First-principles data

Task: estimate the DFT-r2SCAN result for Sr$_3$CdO$_4$ in No. 221.
Answer: mean atomic volume 16 Å3/atom

Task: estimate the SevenNet-l3i5 (machine-learned potential) result for BaAl$_2$ZrO$_6$ in No. 155 (remark: without LO-TO splitting).
Answer: maximum zone-center phonon frequency (no LO-TO splitting) 720 cm⁻¹

Task: estimate the SevenNet-l3i5 (machine-learned potential) result for SrHOCl in No. 12.
Answer: E$_{form}$ -2.1 eV atom⁻¹

Q: What does BEEF-vdW give for HfTi2Fe3Ir3Ga3 in Imm2 (remark: doubtful: it includes the strain energy of another functional's geometry)?
A: The E$_{form}$ is -0.6 eV atom⁻¹.